[rev-vdW-DF2] Si(100)-(2×1), with one H on each dimer atom, band of the bend of SiH bonded to three Si (4 modes per cell) at the reacting site before the step Si-H* + HfCp(NMe2)3 → Si-Hf(C5H5)(NMe2)2* + HNMe2, 1.2 nm² cell: harmonic wavenumber (intensity-weighted mean) = 592 cm-1
[r2SCAN+rVV10] alpha-cristobalite SiO2 (101) surface carrying 4.9 × 10¹⁴ single silanols/cm², band of the O-H stretch of OH bonded to Hf (one mode per cell) at the reacting site after the step O-HfCl3* + H2O → O-HfCl2(OH)* + HCl (earlier: HfCl4 binds at O-H and loses Cl as HCl), slab model with a cell area of 1.6 nm² (remark: such values missed their lab check in r2SCAN+rVV10; the product may have lower forms): harmonic wavenumber = 3805 cm-1, anharmonic wavenumber (Morse estimate) = 3621 cm-1, harmonic wavenumber with D in place of H = 2769 cm-1
[r²SCAN] beta-silicon nitride, N antisite on the Si site (N_Si), charge +2, Cs symmetry, local vibrational mode: the 4th highest of 4, mostly of atoms other than the defect's N, in a phonon gap (remark: its lab check passed, but had no case like this): harmonic wavenumber = 827 cm-1, harmonic wavenumber (¹⁵N in place of ¹⁴N at the defect's N) = 827 cm-1